DFT results

PET-OMat-S (machine-learned potential) run on TiCu (R-3m, #166) finished: C11 = 134.7 GPa, C12 = 87.73 GPa, C13 = 88.43 GPa, C33 = 214.8 GPa, C44 = 35.41 GPa
SevenNet-0+D3(BJ) (machine-learned potential) run on K2CaH2Br2 (P4/mmm, #123) finished: C11 = 41.21 GPa, C12 = 17.68 GPa, C13 = -0.12 GPa, C33 = 23.63 GPa, C44 = -2.49 GPa
MACE-MPA-0+D3(BJ) (machine-learned potential) run on CuBiPCl (P3m1) (remark: doubtful: it relaxed to a cell whose proportions differ from the given one's by over 8%) finished: C11 = 61.84 GPa, C12 = 39.06 GPa, C13 = 33.60 GPa, C33 = 103.0 GPa, C44 = -13.34 GPa
EAM (force field) run on TaCu (P-6m2, #187) finished: C11 = 75.18 GPa, C12 = 251.8 GPa, C13 = 53.77 GPa, C33 = 243.6 GPa, C44 = 27.83 GPa
SevenNet-0 (machine-learned potential) run on Co4InP (P-6m2, #187) finished: C11 = 169.3 GPa, C12 = 290.7 GPa, C13 = 120.0 GPa, C33 = 321.7 GPa, C44 = 1.84 GPa
PET-OMat-S (machine-learned potential) run on AuCuFe2As2 (P-4m2, #115) finished: C11 = 12.18 GPa, C12 = 229.0 GPa, C13 = 88.77 GPa, C33 = 176.3 GPa, C44 = 20.57 GPa
PET-OMAD-S (machine-learned potential) run on Heusler LiPd2Ge (Fm-3m) finished: C11 = 131.3 GPa, C12 = 135.1 GPa, C44 = 71.01 GPa
DFT-PBEsol run on Sc2ReO5 (P4/n, #85) (remark: doubtful: the cell is unstable against strain in DFT) finished: C11 = 266.1 GPa, C12 = 139.9 GPa, C13 = 85.01 GPa, C33 = 264.9 GPa, C44 = -231.8 GPa
PBE+D3(BJ) run on PbHgI4 (R-3m, #166) (remark: doubtful: the cell is unstable against strain in DFT) finished: C11 = 20.91 GPa, C12 = 22.01 GPa, C13 = 9.28 GPa, C33 = 20.75 GPa, C44 = 1.41 GPa
DFT-PBEsol run on RbTlTe2 (P63/mmc, #194), lattice parameters set to RbBiTe2 values finished: C11 = 18.21 GPa, C12 = 29.47 GPa, C13 = 13.85 GPa, C33 = 38.45 GPa, C44 = 7.45 GPa
MACE-MPA-0 (machine-learned potential) run on Ca2HgB2O6 (R-3m) finished: C11 = 138.4 GPa, C12 = 104.8 GPa, C13 = 45.69 GPa, C33 = 162.1 GPa, C44 = 3.20 GPa
SevenNet-0 (machine-learned potential) run on Sc4ZnPb (P-6m2, #187) finished: C11 = 63.56 GPa, C12 = 81.54 GPa, C13 = 40.61 GPa, C33 = 97.26 GPa, C44 = 8.44 GPa